r²SCAN+rVV10 with HSE06 band edges predicts that R-3m MgB9N(0001) on C2/c CaGa4O7(100) has a hole barrier from MgB9N into CaGa4O7 of 3.76 eV and an electron barrier from CaGa4O7 into MgB9N of 1.62 eV.
r²SCAN+rVV10 predicts that Y2O3(110) [Ia-3] on GaP(110) [F-43m] has an ideal work of separation of 1.58 J/m2, a closest atomic contact across the interface of 1.90 Å and an interface dipole barrier of -2.69 eV.